HfMnCu3Zn in R3m, #160 by vdW-DF2 (remark: not the ground state; doubtful: the cell and its end members may not have kept one structure) → ΔE_mix vs. F-43m HfCu4Zn and F-43m HfMn4Zn 98.06 meV/atom